DFT results

With r2SCAN, we obtain for Ti4Pd2In5 [P2/m] a n(In 5p) per atom summed over filled states of 2.3 and a normalized first moment of the occupied In 5p projected density of states about EF of -3.23 eV.
Calculations on V2NiSe4 [P-3m1] with r²SCAN+rVV10 yield a n(Ni 3d) per atom summed over filled states of 8.6, an occupied Ni 3d band centre relative to the VBM of -2.69 eV, a n(V 3d) per atom summed over filled states of 3.7, an occupied V 3d band centre relative to the VBM of -2.01 eV, a n(Se 4p) per atom summed over filled states of 4.6 and an occupied Se 4p band centre relative to the VBM of -3.51 eV.
With r2SCAN, we obtain for CuMnS4 [P21/c] a n(Cu 3d) per atom summed over filled states of 9.6, a normalized first moment of the occupied Cu 3d projected density of states about EF of -2.41 eV, a n(Mn 3d) per atom summed over filled states of 5.3, a normalized first moment of the occupied Mn 3d projected density of states about EF of -3.43 eV, a n(S 3p) per atom summed over filled states of 4.5 and a normalized first moment of the occupied S 3p projected density of states about EF of -4.49 eV.
With r2SCAN, we obtain for Zn6Sc2La [P6/mmm] a n(Zn 3d) per atom summed over filled states of 9.9 and a normalized first moment of the occupied Zn 3d projected density of states about EF of -7.34 eV.
With r²SCAN+U, we obtain for Mn2NiBi3O9 [C2/c] a n(Bi 6s) per atom summed over filled states of 1.8, a normalized first moment of the occupied Bi 6s projected density of states about EF of -9.65 eV, a n(Bi 6p) per atom summed over filled states of 1.3, a normalized first moment of the occupied Bi 6p projected density of states about EF of -4.96 eV, a n(Ni 3d) per atom summed over filled states of 8.2 and a normalized first moment of the occupied Ni 3d projected density of states about EF of -3.93 eV.
Calculations on Fr2Au2P2Se6 [C2/m] with r²SCAN+rVV10 yield a n(Au 5d) per atom summed over filled states of 9.6, an occupied Au 5d band centre relative to the VBM of -3.07 eV, a n(P 3p) per atom summed over filled states of 3.0, a n(Se 4p) per atom summed over filled states of 4.5 and an occupied Se 4p band centre relative to the VBM of -2.35 eV.
With r2SCAN, we obtain for ZnPd15Fe4 [P4/mmm] a n(Fe 3d) per atom summed over filled states of 6.3, a normalized first moment of the occupied Fe 3d projected density of states about EF of -4.05 eV, a n(Pd 4d) per atom summed over filled states of 9.3, a normalized first moment of the occupied Pd 4d projected density of states about EF of -2.90 eV, a n(Zn 3d) per atom summed over filled states of 10 and a normalized first moment of the occupied Zn 3d projected density of states about EF of -6.98 eV.
Calculations on C8H6Cl4CuN4 [P21/c] with r²SCAN+rVV10 yield a n(H 1s) per atom summed over filled states of 0.6, an occupied H 1s band centre relative to the VBM of -6.46 eV, a n(Cl 3p) per atom summed over filled states of 5.3 and an occupied Cl 3p band centre relative to the VBM of -2.59 eV.
Calculations on C7H8O2S2 [P21/c] with r²SCAN+rVV10 yield a n(C 2p) per atom summed over filled states of 2.9, an occupied C 2p band centre relative to the VBM of -5.06 eV, a n(H 1s) per atom summed over filled states of 0.7, an occupied H 1s band centre relative to the VBM of -5.58 eV, a n(O 2p) per atom summed over filled states of 4.8 and an occupied O 2p band centre relative to the VBM of -4.14 eV.
Calculations on Ag2Pd7La3 [R-3m] with r2SCAN yield a n(La 5d) per atom summed over filled states of 2.0, a normalized first moment of the occupied La 5d projected density of states about EF of -2.80 eV, a n(La 4f) per atom summed over filled states of 0.2, a normalized first moment of the occupied La 4f projected density of states about EF of -2.44 eV, a n(Pd 4d) per atom summed over filled states of 9.3 and a normalized first moment of the occupied Pd 4d projected density of states about EF of -2.99 eV.
Calculations on Ru2LaCaSi4 [Pm] with r2SCAN yield a n(Si 3p) per atom summed over filled states of 2.9 and a normalized first moment of the occupied Si 3p projected density of states about EF of -3.40 eV.
With r²SCAN+U, we obtain for MoCeLi2O4 [I-4m2] a n(Ce 5d) per atom summed over filled states of 1.3, an occupied Ce 5d band centre relative to the VBM of -6.11 eV, a n(Ce 4f) per atom summed over filled states of 1.3, an occupied Ce 4f band centre relative to the VBM of -0.63 eV, a n(Mo 4d) per atom summed over filled states of 4.1 and an occupied Mo 4d band centre relative to the VBM of -4.91 eV.